First-principles data

ωB97X-D3(BJ) run on gaseous GaBr3(NCMe)⁺, doublet, cation of: (acetonitrile)tribromogallium finished: Hirshfeld charge on the Ga atom = 0.46 e, least positive Hirshfeld charge on one Br atom = -0.07 e, most positive Hirshfeld charge on one Br atom = 0.10 e, Hirshfeld charge on the acetonitrile ligand = 0.41 e, Hirshfeld spin population on the Ga atom = 0.01, lowest Hirshfeld spin population on one Br atom = 0.00
PBEsol on r2SCAN+rVV10 geometries run on free-standing (101) slab of tetragonal (P42/nmc) ZrO2 with 6 cation layers, indexing cell: 3.6 × 3.6 × 5.2 Å, surfaces: bare, defects per 45 Å² cell: 2 Al_Zr and 1 V_O, dopant position: outermost cation layer (remark: not checked against measurements) finished: solution energy (taking up corundum and giving off monoclinic ZrO2) = 0.593 eV per Al, change on doping in the vacuum-level step (face near the dopants minus far face) = 0.06 eV
B2GP-PLYP-D3(BJ)//ωB97X-D3(BJ) run on the gas-phase ion-pair formation e⁻ + ReOCl3 → ReOCl2⁺ + Cl⁻ + e⁻ (remark: not checked against measurements; a ground state's spin is unsure) finished: thermochemical threshold energy at 0 K = 8.71 eV
DFT-HSE06 run on ZnSe (zinc monoselenide), Ru_Zn center finished: highest stable charge = 2 e, lowest stable charge = -1 e
DFT-PBEsol run on tetragonal (P42/nmc) HfO2 with Ce on 6.25% of the cation sites, with the dopants filling adjacent cation planes in turn, normal to the polar phase's c axis, stress-free, Hf30Ce2O64 cell finished: shortest edge of the pseudocubic cell = 5.068 Å, middle edge of the pseudocubic cell = 5.070 Å, longest edge of the pseudocubic cell = 5.183 Å
DFT-PBEsol run on Ir5 cluster adsorbed on clean alpha-Al2O3(0001), lowest-energy isomer identified, without surface reaction (remark: the same calculation in r2SCAN+rVV10 missed its lab check) finished: binding energy per atom against isolated adatoms (positive if bound) = 2.92 eV, energy to detach one atom as an isolated adatom = 3.49 eV, energy per atom relative to the bulk metal = 2.94 eV, binding energy per atom against free atoms (positive if bound) = 5.44 eV, energy to split into adsorbed clusters of 3 and 2 atoms = 4.09 eV
r2SCAN+rVV10 run on shorted MIM capacitor with a wurtzite Al0.67Sc0.33N(0001) dielectric and Pt(111) electrodes, 8 cation planes thick, ordered alloy with zigzag chains of the rarer cation, fcc Pt strained to fit the film, abrupt single-domain model, with Al in place of all the outermost cations at its top interface, polarized toward the top interface (remark: not checked against measurements) finished: out-of-plane electric field in the film (negative if it opposes the polarization) = 1.0 MV/cm
PBE0-D3(BJ) run on gas-phase reaction [GaMe2Et]2 → 2 GaMe2Et finished: dissociation enthalpy at 298 K = 29.2 kJ/mol, reaction entropy at 298 K and 1 bar = 214 J/(mol K)
harmonic transition-state theory on r2SCAN+rVV10//rev-vdW-DF2 run on reaction TaCp(CO)3* → TaCp(CO)2* + CO* on Si-terminated TaSi2(10-12) (remark: the same calculation in rev-vdW-DF2 missed its lab check on barriers; the surface itself rearranges; the barrier may be far too high, as the path may not begin at the reactant's lowest pose; an earlier saddle may be higher) finished: log10 of the forward rate constant in s⁻¹ (200 °C) = 3.9, log10 of the forward rate constant in s⁻¹ (300 °C) = 5.6, log10 of the forward rate constant in s⁻¹ (400 °C) = 6.8, log10 of the backward rate constant in s⁻¹ (300 °C, per site at unit coverages) = -0.1
harmonic transition-state theory on r2SCAN+rVV10//rev-vdW-DF2 run on fragmentation of surface-bound SiHN(C(CH3)(NCH3))(CH3) into SiH and N,N'-dimethylacetamidinate (Me-amd) adsorbates on IrSi(011) with silicon termination (lattice constants b < a < c), Me-amd: N,N'-dimethylacetamidinate (remark: the same calculation in rev-vdW-DF2 missed its lab check on barriers; the saddle has no imaginary mode on a rigid slab) finished: log10 of the forward rate constant in s⁻¹ (200 °C) = 3.0, log10 of the forward rate constant in s⁻¹ (300 °C) = 4.6, log10 of the forward rate constant in s⁻¹ (400 °C) = 5.7, log10 of the backward rate constant in s⁻¹ (300 °C, per site at unit coverages) = 8.1
DFT-HSE06 run on mitrofanovite Pt3Te4 (R-3m), r2SCAN structure (remark: without dispersion, so weakly bound layers or chains may lie too far apart) finished: ballistic conductance per area (across the (0001) plane) = 0.218 ×10¹⁵ S/m², ballistic conductance per area (across the (10-10) plane) = 0.401 ×10¹⁵ S/m², ballistic conductance per area (across the (11-20) plane) = 0.393 ×10¹⁵ S/m², ballistic conductance per area (across the (10-11) plane) = 0.403 ×10¹⁵ S/m²
a collision-limit estimate on PBE0-D3(BJ) run on the gas-phase reaction NbF5(NCMe) → NbF5 + MeCN, NCMe: acetonitrile (remark: not checked against measurements) finished: log10 of an upper bound on the high-pressure rate constant in s⁻¹ (200 °C) = 9.2, log10 of an upper bound on the high-pressure rate constant in s⁻¹ (300 °C) = 10.6, log10 of an upper bound on the high-pressure rate constant in s⁻¹ (400 °C) = 11.7